Computed values

With ωB97M-V/SMD//B3LYP-D4 with no outer waters, we obtain for the aqueous [SeO3]²⁻ ion (three-coordinate pyramidal, singlet) a Wiberg bond order from Se to oxo of 0.95.